Simulation summary

Task: estimate the TASK result for interstitial oxygen near the interface between amorphous Al₂O₃ and the underlying amorphous InGa₃Zn₂O₈ (1.2 Å into the amorphous Al2O3 from interface 2, bonded to 1 Ga + 1 O + 1 Zn at charge +2, bonded to 2 Al + 1 Zn at charge -2) (remark: one site in one model; shallow levels aren't counted; includes a wider rearrangement of the stack).
Answer: stable charge state q at E_F = E_V (amorphous InGa₃Zn₂O₈) 0.00 e and stable charge state at the CBM of amorphous InGa₃Zn₂O₈ -2 e